Calculated properties

| Crystal | Case | Functional | Remark | Infrared intensity (per cell, field normal to the surface) [km/mol] |
|---|---|---|---|---|
| α-cristobalite SiO2(101) with 4.9 single silanols per nm² | band of the torsion of CH3 bonded to N (mixed with the skeletal bend at Hf bonded to three N and O; rock of CH3 bonded to N; 2 modes per cell) at the reacting site after the step Zn-O-H* + Hf(NMe2)4 → Zn-O-Hf(NMe2)3* + HNMe2 (earlier: ZnMe2 binds at O-H and loses Me as CH4, then H2O replaces the grafted group's Me with OH, releasing CH4), 1.6 nm² cell | PBEsol | not checked against measurements; the product may have lower forms | 5.7 |